| crystal | case | method | remark | Bader charge of C (ground state) [e] | Bader charge of C (with the core hole, counting its charge) [e] | adsorbate's gain of Bader electrons with the core hole (which overstates the charge transfer) |
|---|---|---|---|---|---|---|
| clean β-Si$_3$N$_4$(0001) surface | C atom (in CH3; bonded to 3 H, and to Si of the surface) of reacted SiHMe3 (split into C2H7Si (on N and Si) and CH3 (on Si)), coverage 0.67 per nm² | r2SCAN on r2SCAN+rVV10 geometries | the surface is metastable, as it has a lower form; other products may be lower | -0.80 | -1.46 | 0.25 |